Calculated properties

## Sn on the Si site at the (110) twin boundary in MnP-type NiSi, 1.47 solute atoms per nm²
DFT (PBEsol) results
remark: not checked against measurements
lowest segregation energy relative to the same kind of site in bulk NiSi (negative if bound): -0.10 eV